First-principles data

formula, symmetry, system, functional, remark, result
nickel, -, spin polarisation off, r2SCAN, doubtful, average DOS within approximately ±0.4 eV of the Fermi level 2.039 states/eV per atom
tungsten molybdenum silicide (WMo2Si6), C222, ε_biax = +2% in the (010) plane, rSCAN, -, V/N 13.7 Å^3/atom